Simulation summary

rutile TiO$_{2}$, H$_{\mathrm{i}}$–H$_{\mathrm{i}}$ complex, charge +2, C1 symmetry, local vibrational mode: the 3rd highest of 4, a bend or wag of H across its bond to O by RPBE at r²SCAN's lattice (remark: the perfect host has unstable modes in r2SCAN) -> ν$_{harm}$ 1048 cm-1
α-cristobalite SiO2(101) with 4.9 single silanols per nm², etch step (*O)3SiF + HCOOH(g) → (*O)2SiF(OCHO) + *OH (HCOOH breaking the Si-O back bond), 1.63 nm² cell by RPBE//r²SCAN+rVV10 (remark: not checked against measurements) -> energy of adsorption before reaction (negative = favourable) -0.18 eV, reaction energy from separated reactants to product 1.47 eV, reaction energy from separated reactants to product at the most favorable site found 0.73 eV